First-principles data

Ga2TeS, sheet by DFT (LDA) → calculated band gap E_g 0.8 eV
Sn2PtS3Se3 [Cm], sheet, 2 layers by DFT-r2SCAN → calculated band gap E_g 1.2 eV
ordered Ta0.5Nb0.5C, (10-10) thin film, around 8 angstroms thick, outermost carbon swapped out for silicon by DFT-PBEsol → calculated band gap E_g 0.0 eV
MoSi2-type CuZr2 (001), slab thickness = 5.5 Å by DFT-PBEsol → calculated band gap E_g 0.0 eV; vs expt.: bulk CuZr2 (I4/mmm): band gap 0 eV (a metal, no gap)